DFT results

Within r²SCAN, Ni2Sc3Y [Pmc21] is found to have a V/N of 20.5 Å³ per atom.
Within r2SCAN+rVV10, K3Np2PuS6 [C2/m] is found to have a V/N of 26.9 Å³ per atom.